Compound	Space group	Case	Method	Remark	⁴⁷Ti anisotropic hyperfine coupling b (A∥ = a + 2b) [MHz]
HfSiO4	I41/amd	Ti on Hf's site next to a vacancy of O, charge -2, spin 1, about Cs symmetry, nucleus: Ti with 6 O at 2.21 to 2.55 Å, part of the defect and with the most spin	r2SCAN on HSE06 geometries	transition-metal guests' couplings missed their lab check; the orbital term is left out, and may be large; in a test radical the isotropic part was over 25% off the all-electron value	-5.57
magnesium oxide	-	Ti on the Mg site next to the Mg vacancy (Ti$_\text{Mg}$–V$_\text{Mg}$), charge -1, spin 1/2, about Cs symmetry, nucleus: Ti with 6 O at 1.95 to 2.17 Å, part of the defect and with the most spin	PBEsol on HSE06 geometries	transition-metal guests' couplings missed their lab check; the orbital term is left out, and may be large	16.0
rutile titanium dioxide	P4$_{2}$/mnm	Ta on the Ti site (Ta$_\text{Ti}$), charge 0, spin 1/2, about C2v symmetry, nucleus: Ti with 6 O at 1.86 to 2.03 Å, 2.86 Å from the atom with the most spin, the lower in isotropic coupling's size of 2 such	DD-PBE0 on HSE06 geometries	hardly checked against measurements for such a metal; the defect's images may have set the spin's place; the orbital term is left out, and may be large	-1.48